First-principles data

NiPdFeMn [P4mm, no. 99] was studied in SevenNet-0 (machine-learned potential) (remark: without LO-TO splitting), where its highest Γ-point phonon frequency equals 303 cm^-1. Within WC, the point defect N$_{\mathrm{O}}$ (site 1 of 2) in NbTaNa$_2$O$_6$ [R3, no. 146] (1 in every 18 substituted) (remark: doubtful: it includes the strain energy of another functional's geometry) is found to have a ΔE$_{sub}$ of 4.76 eV. Within r2SCAN, Hg$_3$Li [P6$_3$/mmc, no. 194] is found to have a density of states N(E) averaged over approximately E$_F$ ± 0.2 eV of 0.282 states/eV per atom. a (11$\bar{2}$0)-oriented NiPd surface [R$\bar{3}$m, no. 166] (slab thickness = 8.0 Å) was studied in LDA, where its surface energy equals 2.52 J m-2. Sb substituting for Sn (3-fold site) in Ge2Si3C3Sn2 [R3m] (1 in 8) was studied in r2SCAN, where its density of states N(E) averaged over approximately E$_F$ ± 0.4 eV equals 0.119 states/eV per atom. Within rigid-ion Morse (force field), SnTi$_3$O$_8$ [P3m1, no. 156] is found to have a mean atomic volume of 24.6 A^3/atom. a (11$\bar{2}$0)-oriented ZnMgO$_2$ surface [R$\bar{3}$m, no. 166] (slab thickness = 9.1 Å) was studied in PBE0@PBE, where its ionization potential (IP) equals 6.66 eV. GaIn$_3$P$_4$ [P$\bar{4}$3m, no. 215] was studied in PET-OMat-S (machine-learned potential), where its bulk modulus B$_0$ equals 62 GPa. a (100)-oriented PtCoGe$_2$ surface [Pmn2$_1$, no. 31] (slab thickness = 3.6 Å) was studied in MACE-MPA-0 (machine-learned potential), where its surface energy equals 1.04 J m-2. a (101)-oriented FeMn surface [P4/mmm, no. 123] (slab thickness = 7.9 Å) was studied in WC (remark: doubtful: it includes the strain energy of another functional's geometry), where its surface energy equals 2.90 J m-2. InAl$_3$Hg$_2$Te$_8$ [C2, no. 5] was studied in PBEsol, where its Al–neighbour distance averaged over the 4 closest atoms equals 2.642 Å and its In–neighbour distance averaged over the 4 closest atoms equals 2.787 Å. A free-standing 2D crystal of GaAl$_2$In$_3$Se$_6$ was studied in HSE06, where its calculated electronic band gap equals 2.66 eV. Within PET-OMat-S (machine-learned potential), a (100)-oriented V$_2$Nb$_4$C$_3$N$_3$ surface [C2/m, no. 12] (slab thickness = 9.1 Å) is found to have a surface energy of 2.10 J m-2. Within PET-MAD-S 1.6 (machine-learned potential), a (10$\bar{1}$0)-oriented Ti$_2$HfN$_3$ surface [P$\bar{3}$m1, no. 164] (slab thickness = 10.6 Å) is found to have a surface energy of 2.80 J m-2. Within r2SCAN, the neutral point defect Nb$_{\mathrm{Lu}}$ (site 2 of 2) in NbTaLu$_2$O$_8$ [P2, no. 3] (24-atom supercell) is found to have a net spin magnetic moment per cell of 2 μ_B and a maximum atom-resolved spin moment of 1.371 μ_B. Within r2SCAN, the neutral point defect Cu$_{\mathrm{i}}$ in InScY$_2$N$_4$ [C2/m, no. 12] (vs. pure elements, 32 atoms/cell) (remark: doubtful: it includes the strain energy of another functional's geometry) is found to have a defect formation energy of 4.48 eV.